Q: What does PBEsol on HSE06 geometries give for substitutional Mo (MoSi) in Si-I (charge 0, spin 1, about Td symmetry, nucleus: Mo with 4 Si at 2.44 to 2.45 Å, part of the defect and with the most spin)?
A: The spin-up minus spin-down electron count in the atom's Voronoi cell is 1.538 electrons.